| Crystal | Symmetry | Method | Result |
|---|---|---|---|
| trigonal CoO<sub>6</sub>PtRu | P-31c | r2SCAN+U | mean vibrational frequency 373 cm^-1; θ<sub>D</sub> (from mean phonon frequency) 715 K; max. phononic bandgap width 78 cm^-1; energy of zero-point lattice vibrations 69.3 meV per atom; heat capacity per unit mass at constant volume and 298 K 0.373 J/g·K |
| orthorhombic F<sub>5</sub>KPd<sub>2</sub> | Pnma | r²SCAN | centroid of the K-projected phonon DOS 103 cm^-1; centroid of the Pd-projected phonon DOS 174 cm^-1; centroid of the F-projected phonon DOS 285 cm^-1 |
| trigonal F<sub>6</sub>FeLiMn | P321 | r2SCAN+U | centroid of the Li-projected phonon DOS 312 cm^-1; centroid of the Mn-projected phonon DOS 199 cm^-1; centroid of the Fe-projected phonon DOS 278 cm^-1; centroid of the F-projected phonon DOS 287 cm^-1 |
| tetragonal AlBCu<sub>2</sub>Se<sub>4</sub> | I-4 | r²SCAN | centroid of the Cu-projected phonon DOS 122 cm^-1; centroid of the Al-projected phonon DOS 313 cm^-1; centroid of the B-projected phonon DOS 520 cm^-1; centroid of the Se-projected phonon DOS 175 cm^-1 |
| triclinic C<sub>4</sub>H<sub>4</sub>ON<sub>2</sub>S | P-1 | r2SCAN+rVV10 | centroid of the C-projected phonon DOS 884 cm^-1; centroid of the H-projected phonon DOS 1693 cm^-1; centroid of the O-projected phonon DOS 484 cm^-1; centroid of the N-projected phonon DOS 763 cm^-1; centroid of the S-projected phonon DOS 246 cm^-1 |
| tetragonal CuMnRbTe<sub>2</sub> | I-4m2 | r2SCAN+rVV10 | centroid of the Rb-projected phonon DOS 69 cm^-1; centroid of the Cu-projected phonon DOS 92 cm^-1; centroid of the Mn-projected phonon DOS 160 cm^-1; centroid of the Te-projected phonon DOS 101 cm^-1 |
| rhombohedral TbTe<sub>2</sub>Tl | R-3m | r2SCAN+rVV10 | centroid of the Tl-projected phonon DOS 44 cm^-1; centroid of the Tb-projected phonon DOS 94 cm^-1; centroid of the Te-projected phonon DOS 95 cm^-1 |
| monoclinic DyNaNiO<sub>6</sub>W | P2<sub>1</sub> | r2SCAN+U | centroid of the Na-projected phonon DOS 195 cm^-1; centroid of the Dy-projected phonon DOS 137 cm^-1; centroid of the Ni-projected phonon DOS 221 cm^-1; centroid of the W-projected phonon DOS 200 cm^-1; centroid of the O-projected phonon DOS 452 cm^-1 |
| tetragonal Bi<sub>2</sub>O<sub>4</sub>Pd | P4/ncc | r²SCAN | mean vibrational frequency 285 cm^-1; θ<sub>D</sub> (from mean phonon frequency) 546 K; max. phononic bandgap width 40 cm^-1; energy of zero-point lattice vibrations 52.9 meV per atom; heat capacity per unit mass at constant volume and 298 K 0.245 J/g·K |
| monoclinic K<sub>3</sub>PaPb<sub>2</sub>S<sub>6</sub> | C2/m | r2SCAN+rVV10 | centroid of the K-projected phonon DOS 122 cm^-1; centroid of the Pb-projected phonon DOS 62 cm^-1; centroid of the Pa-projected phonon DOS 113 cm^-1; centroid of the S-projected phonon DOS 198 cm^-1 |
| tetragonal GdSn<sub>2</sub>Zn | P4/nmm | r²SCAN | centroid of the Gd-projected phonon DOS 100 cm^-1; centroid of the Zn-projected phonon DOS 117 cm^-1; centroid of the Sn-projected phonon DOS 101 cm^-1 |
| monoclinic CrSe<sub>4</sub>Te | C2/m | r2SCAN+rVV10 | centroid of the Cr-projected phonon DOS 220 cm^-1; centroid of the Te-projected phonon DOS 125 cm^-1; centroid of the Se-projected phonon DOS 137 cm^-1 |
| Ni3Cr2O8 | C2221 | r2SCAN+U | centroid of the Ni-projected phonon DOS 218 cm^-1; centroid of the Cr-projected phonon DOS 383 cm^-1; centroid of the O-projected phonon DOS 445 cm^-1 |
| orthorhombic PtSSi | Pca2<sub>1</sub> | r²SCAN | centroid of the Pt-projected phonon DOS 142 cm^-1; centroid of the Si-projected phonon DOS 370 cm^-1; centroid of the S-projected phonon DOS 313 cm^-1 |
| monoclinic Cr<sub>5</sub>KS<sub>8</sub> | C2/m | r²SCAN | centroid of the K-projected phonon DOS 82 cm^-1; centroid of the Cr-projected phonon DOS 227 cm^-1; centroid of the S-projected phonon DOS 267 cm^-1 |
| hexagonal Ba<sub>3</sub>GdO<sub>9</sub>Re<sub>2</sub> | P6<sub>3</sub>/mmc | r²SCAN | centroid of the Ba-projected phonon DOS 88 cm^-1; centroid of the Gd-projected phonon DOS 149 cm^-1; centroid of the Re-projected phonon DOS 195 cm^-1; centroid of the O-projected phonon DOS 358 cm^-1 |
| tetragonal Br<sub>2</sub>Fr | I4/mmm | r2SCAN+rVV10 | centroid of the Fr-projected phonon DOS 40 cm^-1; centroid of the Br-projected phonon DOS 84 cm^-1 |
| tetragonal Mg<sub>2</sub>Se<sub>4</sub>Si | I-42m | r2SCAN+rVV10 | centroid of the Mg-projected phonon DOS 245 cm^-1; centroid of the Si-projected phonon DOS 373 cm^-1; centroid of the Se-projected phonon DOS 140 cm^-1 |
| monoclinic Ca<sub>2</sub>O<sub>5</sub>Te | C2/c | r²SCAN | centroid of the Ca-projected phonon DOS 221 cm^-1; centroid of the Te-projected phonon DOS 258 cm^-1; centroid of the O-projected phonon DOS 437 cm^-1 |
| monoclinic CoCs<sub>2</sub>F<sub>6</sub>Na | C2/m | r2SCAN+U | centroid of the Cs-projected phonon DOS 67 cm^-1; centroid of the Na-projected phonon DOS 207 cm^-1; centroid of the Co-projected phonon DOS 278 cm^-1; centroid of the F-projected phonon DOS 247 cm^-1 |
| trigonal O<sub>14</sub>Ru<sub>3</sub>Sr<sub>6</sub> | P3 | r²SCAN | mean vibrational frequency 296 cm^-1; θ<sub>D</sub> (from mean phonon frequency) 567 K; max. phononic bandgap width 79 cm^-1; energy of zero-point lattice vibrations 55.0 meV per atom; heat capacity per unit mass at constant volume and 298 K 0.446 J/g·K |
| VAs | Cmcm | r²SCAN | centroid of the V-projected phonon DOS 221 cm^-1; centroid of the As-projected phonon DOS 190 cm^-1 |
| cubic Br<sub>8</sub>K<sub>6</sub>Mg | Fm-3m | r2SCAN+rVV10 | centroid of the K-projected phonon DOS 115 cm^-1; centroid of the Mg-projected phonon DOS 198 cm^-1; centroid of the Br-projected phonon DOS 85 cm^-1 |
| trigonal BaO<sub>2</sub>SrTe<sub>2</sub>Zn<sub>2</sub> | P3m1 | r²SCAN | centroid of the Ba-projected phonon DOS 98 cm^-1; centroid of the Sr-projected phonon DOS 116 cm^-1; centroid of the Zn-projected phonon DOS 150 cm^-1; centroid of the O-projected phonon DOS 347 cm^-1; centroid of the Te-projected phonon DOS 104 cm^-1 |